Simulation summary

compound & symmetry & functional & calculated energy gap [eV] \\
\hline
KCr3(SO4)2(OH)6 & R-3m & DFT-HSE06 & 4.5 \\
caesium tetrafluorobromate & Immm & DFT-HSE06 & 5.2 \\
Li4CeNp3S8 & R-3m & DFT-HSE06 & 1.5 \\
langasite-type strontium niobium gallium silicate & - & DFT-HSE06 & 5.3 \\